Computed values

formula  symmetry  method  spectral width of the transparent region above the lowest plasmon frequency [eV]  width of the energy window where the principal components of Re ε differ in sign [eV]  C* (CIE L*C*h)  CIE L*  redness (a*)  b*
Ca1 Hf2 N4 Y1  Imma  DFT-r2SCAN  0.92  0.00  30  33  0.00  -30